Task: estimate the r²SCAN result for ordered MgSn0.5Ge0.5N2 in Pmn2_1, No. 31.
Answer: κ_lat along the a axis at 300 K from the phonon Boltzmann equation in r2SCAN 59.01 W m-1 K-1, lattice thermal cond. κ_latt ∥ b (T = 300 K, r2SCAN, Boltzmann eq.) 42.13 W m-1 K-1, phonon thermal conductivity along the c axis at 300 K from r2SCAN Boltzmann transport calculations 54.97 W m-1 K-1, cutoff MFP giving half of the total lattice thermal conductivity at 300 K by the BTE with the r2SCAN meta-GGA 390.5 nm, Tr(κ_L)/3 of the isotopically pure material at 300 K (BTE, r2SCAN functional) 57.47 W m-1 K-1 and four-phonon contribution to the total scattering rate of heat-carrying phonons at 300 K (BTE, r2SCAN) 2.1 %

Q: What does r²SCAN give for Rb2HgSnTe4 in I-42m, No. 121?
A: The κ_lat along the a axis at 300 K from the phonon Boltzmann equation in r2SCAN is 0.39 W m-1 K-1, the lattice thermal cond. κ_latt ∥ b (T = 300 K, r2SCAN, Boltzmann eq.) is 0.39 W m-1 K-1, the phonon thermal conductivity along the c axis at 300 K from r2SCAN Boltzmann transport calculations is 0.84 W m-1 K-1, the cutoff MFP giving half of the total lattice thermal conductivity at 300 K by the BTE with the r2SCAN meta-GGA is 12.9 nm, the Tr(κ_L)/3 of the isotopically pure material at 300 K (BTE, r2SCAN functional) is 0.54 W m-1 K-1 and the four-phonon contribution to the total scattering rate of heat-carrying phonons at 300 K (BTE, r2SCAN) is 13.2 %.

Task: estimate the r2SCAN+rVV10 result for Mg2HgZnSe4 in I-42m.
Answer: κ_lat along the a axis at 300 K from the phonon Boltzmann equation in r2SCAN 2.49 W m-1 K-1, lattice thermal cond. κ_latt ∥ b (T = 300 K, r2SCAN, Boltzmann eq.) 2.49 W m-1 K-1, phonon thermal conductivity along the c axis at 300 K from r2SCAN Boltzmann transport calculations 2.04 W m-1 K-1, cutoff MFP giving half of the total lattice thermal conductivity at 300 K by the BTE with the r2SCAN meta-GGA 30.8 nm, Tr(κ_L)/3 of the isotopically pure material at 300 K (BTE, r2SCAN functional) 2.39 W m-1 K-1 and four-phonon contribution to the total scattering rate of heat-carrying phonons at 300 K (BTE, r2SCAN) 25.9 %

Task: estimate the r²SCAN result for tetragonal PtS.
Answer: κ_lat along the a axis at 300 K from the phonon Boltzmann equation in r2SCAN 75.92 W m-1 K-1, lattice thermal cond. κ_latt ∥ b (T = 300 K, r2SCAN, Boltzmann eq.) 75.92 W m-1 K-1, phonon thermal conductivity along the c axis at 300 K from r2SCAN Boltzmann transport calculations 73.60 W m-1 K-1, cutoff MFP giving half of the total lattice thermal conductivity at 300 K by the BTE with the r2SCAN meta-GGA 189.4 nm, Tr(κ_L)/3 of the isotopically pure material at 300 K (BTE, r2SCAN functional) 78.88 W m-1 K-1 and four-phonon contribution to the total scattering rate of heat-carrying phonons at 300 K (BTE, r2SCAN) 9.1 %